formula & symmetry & functional & remark & formation energy from the elements [eV per atom] \\
\hline
CuAuAgIn & P42/mmc & hybrid DFT (HSE06) & - & -0.11 \\
Al$_{2}$AgCuSe$_{2}$Te$_{2}$ & P1 & DFT (r2SCAN) & - & -0.57 \\
barium bismuth tantalum oxide Ba$_{2}$BiTaO$_{6}$ & R$\bar{3}$ & hybrid DFT (HSE06) & - & -2.58 \\
TaNi6Zn & P-6m2 & r²SCAN+rVV10 & - & -0.20 \\
BaPdZnAl intermetallic & R3m & DFT (r2SCAN) & - & -0.52 \\
HfVW$_{2}$ intermetallic & F$\bar{4}$3m & DFT (r2SCAN) & - & 0.09 \\
Sc$_{6}$LiCd$_{2}$Ga$_{3}$ intermetallic & Immm & PET-OMAD-S (machine-learned potential) & - & -0.45 \\
Lu2C3N6 & R-3c & hybrid DFT (HSE06) & - & -0.84 \\
Hf$_{2}$PdPt$_{3}$Au$_{2}$ intermetallic & C222 & DFT-PBEsol & - & -0.87 \\
potassium iridium selenide KIrSe$_{2}$ & P$\bar{3}$m1 & DFT-PBEsol & - & -0.64 \\
B$_{2}$NP & I$\bar{4}$2d & DFT-PBEsol & - & -0.52 \\
TaGaSCl4 & C2 & r²SCAN+rVV10 & - & -1.28 \\
Mo$_{2}$TiSi$_{2}$C$_{5}$ & R3m & r²SCAN+SOC & - & 0.01 \\
ScHBrI & P6$_{3}$mc & PET-MAD-S 1.6+D3(BJ) (machine-learned potential) & - & -1.52 \\
Tl$_{3}$SeCl & C2/m & rVV10 & - & -0.62 \\
yttrium indium oxide YInO$_{3}$ & Pna2$_{1}$ & DFT-PBEsol & - & -2.60 \\
barium hafnium zirconium oxide Ba$_{3}$Hf$_{2}$ZrO$_{9}$ & P$\bar{3}$m1 & hybrid DFT (HSE06) & - & -3.45 \\
iron lead germanide Fe$_{3}$PbGe$_{2}$ & P$\bar{6}$m2 & r²SCAN+rVV10 & - & 0.16 \\
In2SnSb & R3m & DFT (r2SCAN) & - & 0.06 \\
tungsten tantalum niobium carbide WTaNb$_{2}$C$_{2}$ & P3m1 & PET-OMAD-S (machine-learned potential) & - & -0.46 \\
YHfAs & P4/nmm & optB86b-vdW & - & -0.97 \\
GaAgP$_{2}$Se$_{2}$S$_{4}$ & P1 & rVV10 & - & -0.32 \\
La$_{3}$PAs$_{2}$ & Immm & vdW-DF-cx & doubtful: it includes the strain energy of another functional's geometry & -1.57 \\
ordered CdS$_{0.5}$Se$_{0.5}$ & P$\bar{4}$m2 & SCAN & doubtful: it includes the strain energy of another functional's geometry & -0.74 \\